Task: estimate the r2SCAN+rVV10 shifted to the HSE06 gap result for orthorhombic Cd₂RbCl₅ in Cmcm.
Answer: zero-frequency electronic refractive index 1.79, high-frequency relative permittivity 3.21, refractive index n (λ = 589 nm) 1.83, double refraction at long wavelengths 0.024, birefringence value (Δn) at λ = 589 nm 0.027 and Abbe coefficient 35

Q: What does r2SCAN shifted to the HSE06 gap give for orthorhombic UBa₃N₄ in Fmm2?
A: The zero-frequency electronic refractive index is 2.52, the high-frequency relative permittivity is 6.33, the refractive index n (λ = 589 nm) is 2.80, the double refraction at long wavelengths is 0.132, the birefringence value (Δn) at λ = 589 nm is 0.130 and the photon energy hν at the 1 per micron onset of direct absorption is 2.23 eV.

Q: What does r2SCAN+rVV10 shifted to the HSE06 gap give for InGaSe3 in Cc?
A: The zero-frequency electronic refractive index is 2.66, the high-frequency relative permittivity is 7.07, the refractive index n (λ = 589 nm) is 2.99, the double refraction at long wavelengths is 0.083, the birefringence value (Δn) at λ = 589 nm is 0.128 and the photon energy hν at the 1 per micron onset of direct absorption is 1.94 eV.

Q: What does r2SCAN+U shifted to the HSE06 gap give for orthorhombic VPO₄ (vanadium(III) phosphate) in Pnma?
A: The zero-frequency electronic refractive index is 1.79, the high-frequency relative permittivity is 3.21, the refractive index n (λ = 589 nm) is 1.83, the double refraction at long wavelengths is 0.074, the birefringence value (Δn) at λ = 589 nm is 0.078 and the Abbe coefficient is 26.

Q: What does r2SCAN+U shifted to the HSE06 gap give for CsCrMoF6 in C2/c?
A: The zero-frequency electronic refractive index is 1.46, the high-frequency relative permittivity is 2.12, the refractive index n (λ = 589 nm) is 1.47, the double refraction at long wavelengths is 0.020, the birefringence value (Δn) at λ = 589 nm is 0.021 and the Abbe coefficient is 69.

Task: estimate the r2SCAN+U shifted to the HSE06 gap result for monoclinic VMn₂SbO₆ in P2₁/c.
Answer: zero-frequency electronic refractive index 2.04, high-frequency relative permittivity 4.16, refractive index n (λ = 589 nm) 2.09, double refraction at long wavelengths 0.060, birefringence value (Δn) at λ = 589 nm 0.072 and Abbe coefficient 27

Q: What does r2SCAN shifted to the HSE06 gap give for cubic Sr₄NaB₃N₆ in Im-3m?
A: The zero-frequency electronic refractive index is 1.96, the high-frequency relative permittivity is 3.84, the refractive index n (λ = 589 nm) is 2.01, the Abbe coefficient is 25, the photon energy hν at the 1 per micron onset of direct absorption is 4.49 eV and the computed excess of the optical onset over the energy gap is 1.38 eV.

Task: estimate the r2SCAN+U shifted to the HSE06 gap result for CrSbF4 in Pmn21.
Answer: zero-frequency electronic refractive index 2.08, high-frequency relative permittivity 4.32, refractive index n (λ = 589 nm) 3.05, double refraction at long wavelengths 0.530, birefringence value (Δn) at λ = 589 nm 1.580 and photon energy hν at the 1 per micron onset of direct absorption 2.17 eV

Q: What does r2SCAN shifted to the HSE06 gap give for rhombohedral Ta₃AsP₆O₂₄ in R3?
A: The zero-frequency electronic refractive index is 1.77, the high-frequency relative permittivity is 3.14, the refractive index n (λ = 589 nm) is 1.81, the double refraction at long wavelengths is 0.011, the birefringence value (Δn) at λ = 589 nm is 0.012 and the Abbe coefficient is 28.

Q: What does r2SCAN+rVV10 shifted to the HSE06 gap give for triclinic C₁₂H₂₁NO in P-1?
A: The zero-frequency electronic refractive index is 1.59, the high-frequency relative permittivity is 2.51, the refractive index n (λ = 589 nm) is 1.60, the double refraction at long wavelengths is 0.078, the birefringence value (Δn) at λ = 589 nm is 0.083 and the Abbe coefficient is 68.

Q: What does r2SCAN+rVV10 shifted to the HSE06 gap give for monoclinic C₁₂H₂₂ClNO₄ in P2₁?
A: The zero-frequency electronic refractive index is 1.60, the high-frequency relative permittivity is 2.56, the refractive index n (λ = 589 nm) is 1.61, the double refraction at long wavelengths is 0.033, the birefringence value (Δn) at λ = 589 nm is 0.035 and the Abbe coefficient is 69.

Task: estimate the r2SCAN+U shifted to the HSE06 gap result for BaSrCo2O6 in P-6m2.
Answer: zero-frequency electronic refractive index 2.34, high-frequency relative permittivity 5.49, refractive index n (λ = 589 nm) 2.52, double refraction at long wavelengths 0.301, birefringence value (Δn) at λ = 589 nm 0.393 and photon energy hν at the 1 per micron onset of direct absorption 2.86 eV

Q: What does r2SCAN+U shifted to the HSE06 gap give for Mg14ZnCrO16 in Pmmm?
A: The zero-frequency electronic refractive index is 1.74, the high-frequency relative permittivity is 3.04, the refractive index n (λ = 589 nm) is 1.78, the double refraction at long wavelengths is 0.062, the birefringence value (Δn) at λ = 589 nm is 0.120 and the photon energy hν at the 1 per micron onset of direct absorption is 2.91 eV.

Task: estimate the r2SCAN shifted to the HSE06 gap result for orthorhombic PdMg₂O₄ in Cmmm.
Answer: zero-frequency electronic refractive index 2.17, high-frequency relative permittivity 4.70, refractive index n (λ = 589 nm) 2.26, double refraction at long wavelengths 0.228, birefringence value (Δn) at λ = 589 nm 0.259 and Abbe coefficient 17

Task: estimate the r2SCAN shifted to the HSE06 gap result for PbMg3(CO3)4 in R32.
Answer: zero-frequency electronic refractive index 1.73, high-frequency relative permittivity 3.01, refractive index n (λ = 589 nm) 1.76, double refraction at long wavelengths 0.182, birefringence value (Δn) at λ = 589 nm 0.193 and Abbe coefficient 48

Q: What does r2SCAN+rVV10 shifted to the HSE06 gap give for Sr2PI in R-3m?
A: The zero-frequency electronic refractive index is 2.29, the high-frequency relative permittivity is 5.27, the refractive index n (λ = 589 nm) is 2.53, the double refraction at long wavelengths is 0.003, the birefringence value (Δn) at λ = 589 nm is 0.044 and the photon energy hν at the 1 per micron onset of direct absorption is 2.39 eV.

Task: estimate the r2SCAN+rVV10 shifted to the HSE06 gap result for monoclinic Ga₃RbBr₈ in C2/m.
Answer: zero-frequency electronic refractive index 1.84, high-frequency relative permittivity 3.38, refractive index n (λ = 589 nm) 1.89, double refraction at long wavelengths 0.052, birefringence value (Δn) at λ = 589 nm 0.061 and Abbe coefficient 22

Task: estimate the r2SCAN+rVV10 shifted to the HSE06 gap result for monoclinic PaK₃Ge₂Se₆ in C2/m.
Answer: zero-frequency electronic refractive index 2.63, high-frequency relative permittivity 6.94, refractive index n (λ = 589 nm) 2.90, double refraction at long wavelengths 0.376, birefringence value (Δn) at λ = 589 nm 0.558 and photon energy hν at the 1 per micron onset of direct absorption 2.59 eV

Q: What does r2SCAN+U shifted to the HSE06 gap give for trigonal NaMoS₂O₈ in P-3?
A: The zero-frequency electronic refractive index is 1.71, the high-frequency relative permittivity is 2.94, the refractive index n (λ = 589 nm) is 1.74, the double refraction at long wavelengths is 0.027, the birefringence value (Δn) at λ = 589 nm is 0.029 and the Abbe coefficient is 45.

Q: What does r2SCAN shifted to the HSE06 gap give for Ba2InSbO6 in Fm-3m?
A: The zero-frequency electronic refractive index is 1.99, the high-frequency relative permittivity is 3.95, the refractive index n (λ = 589 nm) is 2.04, the photon energy hν at the 1 per micron onset of direct absorption is 3.17 eV, the computed excess of the optical onset over the energy gap is 0.55 eV and the photon energy hν at the 10 per micron onset of direct absorption is 5.47 eV.

Task: estimate the r2SCAN+rVV10 shifted to the HSE06 gap result for hexagonal SrP in P-62m.
Answer: zero-frequency electronic refractive index 2.60, high-frequency relative permittivity 6.77, refractive index n (λ = 589 nm) 3.10, double refraction at long wavelengths 0.463, birefringence value (Δn) at λ = 589 nm 0.932 and photon energy hν at the 1 per micron onset of direct absorption 1.90 eV

Task: estimate the r2SCAN+U+rVV10 shifted to the HSE06 gap result for orthorhombic CrRb₂Cl₄F₂ in Fmmm.
Answer: zero-frequency electronic refractive index 1.77, high-frequency relative permittivity 3.13, refractive index n (λ = 589 nm) 1.84, double refraction at long wavelengths 0.165, birefringence value (Δn) at λ = 589 nm 0.224 and photon energy hν at the 1 per micron onset of direct absorption 2.72 eV

Q: What does r2SCAN+rVV10 shifted to the HSE06 gap give for monoclinic Al₂Se₂S in C2/m?
A: The zero-frequency electronic refractive index is 2.38, the high-frequency relative permittivity is 5.68, the refractive index n (λ = 589 nm) is 2.49, the double refraction at long wavelengths is 0.140, the birefringence value (Δn) at λ = 589 nm is 0.163 and the Abbe coefficient is 17.

Task: estimate the r2SCAN+rVV10 shifted to the HSE06 gap result for monoclinic C₁₀H₁₁F₄N₃O₆ in C2.
Answer: zero-frequency electronic refractive index 1.60, high-frequency relative permittivity 2.57, refractive index n (λ = 589 nm) 1.62, double refraction at long wavelengths 0.075, birefringence value (Δn) at λ = 589 nm 0.080 and Abbe coefficient 50

Q: What does r2SCAN+U+rVV10 shifted to the HSE06 gap give for monoclinic CoMgRbCl₅ in C2/c?
A: The zero-frequency electronic refractive index is 1.67, the high-frequency relative permittivity is 2.80, the refractive index n (λ = 589 nm) is 1.70, the double refraction at long wavelengths is 0.022, the birefringence value (Δn) at λ = 589 nm is 0.025 and the Abbe coefficient is 43.

Task: estimate the r2SCAN+rVV10 shifted to the HSE06 gap result for orthorhombic PtBaS₂ in Cmcm.
Answer: zero-frequency electronic refractive index 2.68, high-frequency relative permittivity 7.17, refractive index n (λ = 589 nm) 2.91, double refraction at long wavelengths 0.532, birefringence value (Δn) at λ = 589 nm 0.793 and photon energy hν at the 1 per micron onset of direct absorption 1.55 eV

Task: estimate the r2SCAN+rVV10 shifted to the HSE06 gap result for orthorhombic Li₂PoO₃ in Cmme.
Answer: zero-frequency electronic refractive index 1.89, high-frequency relative permittivity 3.59, refractive index n (λ = 589 nm) 1.95, double refraction at long wavelengths 0.263, birefringence value (Δn) at λ = 589 nm 0.304 and Abbe coefficient 23

Q: What does r2SCAN+rVV10 shifted to the HSE06 gap give for Na2AgPbCl8 in P-1?
A: The zero-frequency electronic refractive index is 2.05, the high-frequency relative permittivity is 4.21, the refractive index n (λ = 589 nm) is 2.05, the double refraction at long wavelengths is 0.439, the birefringence value (Δn) at λ = 589 nm is 0.494 and the photon energy hν at the 1 per micron onset of direct absorption is 1.69 eV.

Q: What does r2SCAN+U shifted to the HSE06 gap give for monoclinic Ni₃Rb₂F₈ in C2/m?
A: The zero-frequency electronic refractive index is 1.46, the high-frequency relative permittivity is 2.13, the refractive index n (λ = 589 nm) is 1.47, the double refraction at long wavelengths is 0.012, the birefringence value (Δn) at λ = 589 nm is 0.012 and the Abbe coefficient is 77.

Task: estimate the r2SCAN shifted to the HSE06 gap result for Y2UPuO8 in Pmmm.
Answer: zero-frequency electronic refractive index 2.26, high-frequency relative permittivity 5.10, refractive index n (λ = 589 nm) 2.35, double refraction at long wavelengths 0.145, birefringence value (Δn) at λ = 589 nm 0.204 and photon energy hν at the 1 per micron onset of direct absorption 2.86 eV

Q: What does r2SCAN+rVV10 shifted to the HSE06 gap give for tetragonal HgLiCsSe₂ in I-4m2?
A: The zero-frequency electronic refractive index is 2.42, the high-frequency relative permittivity is 5.85, the refractive index n (λ = 589 nm) is 2.74, the double refraction at long wavelengths is 0.047, the birefringence value (Δn) at λ = 589 nm is 0.106 and the photon energy hν at the 1 per micron onset of direct absorption is 1.84 eV.

Q: What does r2SCAN+rVV10 shifted to the HSE06 gap give for Tl2CdNpS4 in P2/m?
A: The zero-frequency electronic refractive index is 2.76, the high-frequency relative permittivity is 7.64, the refractive index n (λ = 589 nm) is 3.10, the double refraction at long wavelengths is 0.153, the birefringence value (Δn) at λ = 589 nm is 0.181 and the photon energy hν at the 1 per micron onset of direct absorption is 1.98 eV.